Ni2ZnHgGa2 in Pmmm, SL with (m, n) = (1, 1); PET-OMat-S (machine-learned potential); Debye temperature from elastic constants 251.2 K
KNaCu2Se2 in P-3m1; DFT (r2SCAN); Debye temperature from elastic constants 280.4 K
BiNbO4 in P2/c; MACE-MPA-0 (machine-learned potential); Debye temperature from elastic constants 354.9 K
FeCoRuGe in F-43m, SL with (m, n) = (1, 1); PET-OMat-S (machine-learned potential); Debye temperature from elastic constants 356.4 K
Hf2TaWSi2 in Pmn21, SL with (m, n) = (2, 2); PET-OMat-S (machine-learned potential); Debye temperature from elastic constants 365.9 K
TiNbPd4Al2 in P-6m2, SL with (m, n) = (1, 1); PET-OMAD-S (machine-learned potential); Debye temperature from elastic constants 351.8 K
Nb2V2PdIn in Cmmm, SL with (m, n) = (1, 1); PET-OMAD-S (machine-learned potential); Debye temperature from elastic constants 296.4 K
CoIr2Si2 in P-3m1; hybrid DFT (HSE06); Debye temperature from elastic constants 435.1 K